tetragonal RuIrCaGe2 [I-4m2] by PET-OMat-S (machine-learned potential) -> bulk modulus B_0 111 GPa
trigonal Mo2HfC3 [P-3m1] by SevenNet-l3i5 (machine-learned potential) -> bulk modulus B_0 317 GPa
In4N2PSb [P3m1] by PET-OMat-S (machine-learned potential) -> bulk modulus B_0 62 GPa
tetragonal Al2ZnCr [I-4m2] by HISS (remark: doubtful: a missing or small moment may come from starting with too little spin, or none) -> bulk modulus B_0 141 GPa